We ran HISS on a phosphorus substitutional on oxygen in monoclinic gallium oxide (on the O site with 4 Ga neighbours at a mean 2.01 Å, and after taking an electron on the O site with 3 Ga neighbours at a mean 1.87 Å, net spin 0 μB at charge +7 and 1 μB at charge +6) (remark: it has rearranged away from the named sites; the same atoms are lower as another defect; one charge is never the lowest (negative U); an unsure charge correction; one vibration describes it poorly; such values missed their lab check) and found that its Huang Rhys factor (charge +7, from the geometry of charge +6) is 75, its effective phonon energy (charge +7, along the +7/+6 configuration coordinate) is 33 meV and its effective phonon energy (charge +6, along the +7/+6 configuration coordinate) is 29 meV.
When an yttrium-site vacancy in C-type yttrium oxide (Y site in a shell of 6 O, mean radius 2.28 Å, charge states -1 and -2 with net moments of 0 μB and 1 μB respectively, the -2 state being metastable) is calculated with HISS (remark: one charge is never the lowest (negative U); a lower electronic state was found; one vibration describes it poorly; from an extrapolated curve; such values missed their lab check), the Huang Rhys factor (charge -2, from the geometry of charge -1) is 120.
We ran HISS on an iron substitutional on lanthanum in hexagonal lanthanum oxide (P-3m1) (spin-polarized, total moment 5 μB at charge state 0 and 4 μB at charge state -1) (remark: one vibration describes it poorly; such values missed their lab check) and found that its Huang Rhys factor (charge 0, from the geometry of charge -1) is 36, its effective phonon energy (charge 0, along the 0/-1 configuration coordinate) is 53 meV, its Huang Rhys factor (charge -1, from the geometry of charge 0) is 50 and its effective phonon energy (charge -1, along the 0/-1 configuration coordinate) is 23 meV.
We ran DFT-r2SCAN on a defect pair of a tin substitutional on indium and an oxygen self-interstitial in IGZO (P2/m) (cations ordered, In site, first shell of 6 O with mean distance 2.19 Å, m_tot = 1 μB at q = 0 and 0 μB at q = -1) (remark: one charge is never the lowest (negative U); a lower electronic state was found; it has rearranged away from the named sites; the pair isn't bound at some charges; one vibration describes it poorly; such values missed their lab check) and found that its Huang Rhys factor (charge 0, from the geometry of charge -1) is 30, its effective phonon energy (charge 0, along the 0/-1 configuration coordinate) is 19 meV, its Huang Rhys factor (charge -1, from the geometry of charge 0) is 48 and its effective phonon energy (charge -1, along the 0/-1 configuration coordinate) is 33 meV.
When a defect pair of a magnesium substitutional on hafnium and interstitial hydrogen in m-hafnium oxide (net spin moment: 1 μB for charge -2, 0 μB for charge -3, metastable defect configuration for charge -2) is calculated with DFT-r2SCAN (remark: one charge is never the lowest (negative U); the pair isn't bound at some charges; one vibration describes it poorly; from an extrapolated curve; such values missed their lab check), the Huang Rhys factor (charge -3, from the geometry of charge -2) is 61.
When a technetium substitutional on zirconium in monoclinic zirconia (P2_1/c) (spin-polarized, total moment 1 μB at charge state -2 and 2 μB at charge state -3) is calculated with DFT-HSE06 (remark: the spin is unsure; a lower electronic state was found; one charge is never the lowest (negative U); one vibration describes it poorly; from an extrapolated curve; such values missed their lab check), the Huang Rhys factor (charge -3, from the geometry of charge -2) is 80.
When interstitial tantalum in α-alumina (R-3c) (spin-polarized, total moment 1 μB at charge state +4 and 0 μB at charge state +3) is calculated with DD-r2SCAN (remark: the same atoms are lower as another defect; a lower electronic state was found; an unsure charge correction; one vibration describes it poorly; such values missed their lab check), the Huang Rhys factor (charge +4, from the geometry of charge +3) is 35, the effective phonon energy (charge +4, along the +4/+3 configuration coordinate) is 37 meV, the Huang Rhys factor (charge +3, from the geometry of charge +4) is 44, the effective phonon energy (charge +3, along the +4/+3 configuration coordinate) is 53 meV, the emission width at 0 K (electron capture at charge +4) is 0.57 eV and the emission width at 0 K (hole capture at charge +3) is 0.61 eV.
When a defect pair of interstitial nitrogen and interstitial oxygen in silicon (spin-polarized, total moment 0 μB at charge state +1 and 1 μB at charge state 0) is calculated with DFT-HSE06 (remark: one charge is never the lowest (negative U); one vibration describes it poorly; from an extrapolated curve; such values missed their lab check), the Huang Rhys factor (charge 0, from the geometry of charge +1) is 14.
We ran HISS on a defect pair of an aluminum substitutional on silicon and a carbon substitutional on silicon in α-quartz silica (spin-polarized, total moment 1 μB at charge state 0 and 0 μB at charge state -1) (remark: one vibration describes it poorly; such values missed their lab check) and found that its Huang Rhys factor (charge 0, from the geometry of charge -1) is 57, its effective phonon energy (charge 0, along the 0/-1 configuration coordinate) is 30 meV, its Huang Rhys factor (charge -1, from the geometry of charge 0) is 36, its effective phonon energy (charge -1, along the 0/-1 configuration coordinate) is 71 meV and its emission width at 0 K (electron capture at charge 0) is 0.54 eV.
We ran DD-r2SCAN on interstitial hydrogen in cadmium telluride (spin-polarized, total moment 1 μB at charge state 0 and 0 μB at charge state -1) (remark: one charge is never the lowest (negative U); one vibration describes it poorly; from an extrapolated curve; such values missed their lab check) and found that its Huang Rhys factor (charge -1, from the geometry of charge 0) is 110.
We ran DFT-HSE06 on a defect pair of a tellurium substitutional on arsenic and an arsenic-site vacancy in gallium arsenide (spin-polarized, total moment 1 μB at charge state +1 and 0 μB at charge state 0) (remark: one charge is never the lowest (negative U); one vibration describes it poorly; from an extrapolated curve; such values missed their lab check) and found that its Huang Rhys factor (charge +1, from the geometry of charge 0) is 50.
When a manganese substitutional on hafnium in hafnon (hafnium silicate) (spin-polarized, total moment 5 μB at charge state +2 and 4 μB at charge state +1) is calculated with DD-r2SCAN (remark: the spin is unsure; one vibration describes it poorly; from an extrapolated curve; such values missed their lab check), the Huang Rhys factor (charge +2, from the geometry of charge +1) is 53.